## ZrHf₂PdSi₄ [#6]
LDA results
DOS within ~0.4 eV of EF: 0.496 states/eV per atom

## SnSSe, freestanding sheet, 2L, θ = 180°, S atop S
LDA results
theoretical band gap: 0.54 eV

## ordered Al₀.₅Ga₀.₅B₂N₃ [#6], 1/1 superlattice
MACE-MPA-0 (machine-learned potential) results
formation energy from the elements: -0.80 eV atom⁻¹

## PtPdTe₂Se₂ [#10], 1/1 superlattice
PBE+D3(BJ) results
average distance from Te to its 3 nearest neighbors: 2.681 angstrom
average distance from Se to its 3 nearest neighbors: 2.560 angstrom

## tantalum disulphide, freestanding sheet, two monolayers stacked with a 180° twist, sulfur above tantalum
rev-vdW-DF2 results
work function Φ: 6.15 eV

## indium(II) sulfide, freestanding sheet, bilayer, 0° twist, S atop S
optB88-vdW results
electron affinity χ: 5.07 eV

## marcasite-type FeSe2 [Pnnm]
PBEsol results
formation energy from the elements: -0.47 eV atom⁻¹
lab value: formation enthalpy -108.7 kJ/mol (298 K)

## 4H hexagonal metallic silver
PBEsol results
DOS within ~0.4 eV of EF: 0.269 states/eV per atom

## ordered In₀.₅Al₀.₅P [#26]
LDA results
direction-averaged hole mass mh (harmonic mean): 0.316 m_0

## CdMgZn2S4 [P-42m]
PBE results
volumetric mass density: 3.688 g cm⁻³
average nearest-neighbor distance ⟨dNN⟩: 2.408 angstrom
a-axis lattice constant: 5.602 angstrom
length of lattice vector c: 5.678 angstrom
average distance from S to its 4 nearest neighbors: 2.439 angstrom

## zinc-blende Si₀.₅Ge₀.₅, 1/1 superlattice
GFN1-xTB (tight binding) results
B0: 76 GPa

## InGaS2, sheet, two layers, parallel, S over In
BLYP+D3 results
remark: doubtful
electron affinity χ: 4.44 eV